Simulation summary

According to r2SCAN, Ru at the fcc Cu Σ5 (210)[001] symmetric tilt GB (Cu-site substitution, d = 1.7 Å from the GB plane, GB area per solute 0.86 nm²) (remark: this method missed its lab check) has a solute binding energy relative to a substitutional site in bulk Cu, negative if bound of -0.01 eV.